Calculated properties

Within r2SCAN meta-GGA, ZnSe:Sb (F-43m, N_Sb = 6.9×10²⁰ cm⁻³, 3.12% of Se sites) (neutral dopants in a periodic supercell, lattice constants fixed at the undoped r2SCAN values, -43m site symmetry) (remark: not checked against measurements; another form is close in energy, and other methods may prefer it) is found to have an average first-shell distance around antimony of 2.557 Å, a displacement of the Sb atom from its ideal lattice site of 0.00 Å, a supercell magnetic moment per dopant atom of 0.95 Bohr magnetons, a mean NN distance dNN of the replaced atom (undoped host) of 2.454 Å, a mean linear eigenstrain of the cell of 0.261 % and a linear lattice strain per unit dopant concentration of 3.80 Å^3.